Simulation summary

crystal & space group & theory & remark & result \\
\hline
Pb3CdSeTe3 & Amm2 & PBEsol & - & directionally averaged hole effective mass (harmonic mean) 0.093 m₀; G_VRH 17.20 GPa; Hill-averaged Young's modulus 43.66 GPa; Poisson's ratio (Voigt–Reuss–Hill average) 0.269; polycrystalline longitudinal sound velocity 2.629 km/s \\
LiCuInGaTe₄ & I-4, tetragonal & GAM & - & directionally averaged hole effective mass (harmonic mean) 0.307 m₀; max. Γ phonon freq. (computed cell) 294.3 1/cm \\
B₇NAs₆ & R3, rhombohedral & PBEsol & - & directionally averaged hole effective mass (harmonic mean) 0.376 m₀; G_VRH 141.6 GPa; Hill-averaged Young's modulus 326.6 GPa; single-crystal elastic constant C11 356.7 GPa; single-crystal elastic constant C12 62.59 GPa \\
Sr₂ZnO₂Br₂ & C2/m, monoclinic & PBEsol & doubtful: two programs disagree under PBEsol & directionally averaged hole effective mass (harmonic mean) 1.708 m₀ \\
CuGe₂As₃ & Cc, monoclinic & HISS & - & directionally averaged hole effective mass (harmonic mean) 0.083 m₀ \\
BeCd₂ZnS₄ & R3m, rhombohedral & optB86b-vdW & - & directionally averaged hole effective mass (harmonic mean) 0.439 m₀ \\
NaBaAgSnTeS3 & P1 & PBEsol & - & directionally averaged hole effective mass (harmonic mean) 0.892 m₀; G_VRH 12.30 GPa; Hill-averaged Young's modulus 32.39 GPa; max. Γ phonon freq. (computed cell) 334.2 1/cm; Poisson's ratio (Voigt–Reuss–Hill average) 0.317; polycrystalline longitudinal sound velocity 3.113 km/s \\
Mg2Cd4SeSTe4 & Cm & LDA & - & directionally averaged hole effective mass (harmonic mean) 0.209 m₀; E_mix (ref. MgCd₂STe₂ and MgCd₂SeTe₂, both P3m1) -0.570 meV atom⁻¹ \\